DFT results

[DD-PBE0 on HSE06 geometries] rutile tin dioxide (#136), point defect Si(Sn), charge +1, spin 1/2, about C2v symmetry, nucleus: Sn with 6 O at 2.03 to 2.24 Å, 2.24 Å from the atom with the most spin, mean of 2 alike (remark: the isotropic part lacks core polarization): ¹¹⁹Sn isotropic hyperfine parameter = 101 MHz, axial component b of the tin-119 hyperfine tensor (A∥ = A_iso + 2b) = 6.04 MHz
[r²SCAN on HSE06 geometries] wurtzite ZnO (P63mc), Sn on Zn's site, charge +1, spin 1/2, about C3v symmetry, nucleus: Sn with 4 O at 2.01 to 2.02 Å, part of the defect and with the most spin (remark: probably depends on the cell's size; the isotropic part lacks core polarization): ¹¹⁹Sn isotropic hyperfine parameter = -6979 MHz, axial component b of the tin-119 hyperfine tensor (A∥ = A_iso + 2b) = -0.47 MHz
[DD-PBE0 on HSE06 geometries] Si (silicon), F(i)–Sn(Si) pair, charge 0, spin 1/2, about Cs symmetry, nucleus: Sn with 1 F at 2.20 Å and 3 Si at 2.51 Å, part of the defect and with the most spin (remark: this charge is never the stable one; probably depends on the cell's size; the isotropic part lacks core polarization): ¹¹⁹Sn isotropic hyperfine parameter = -884 MHz, axial component b of the tin-119 hyperfine tensor (A∥ = A_iso + 2b) = -134 MHz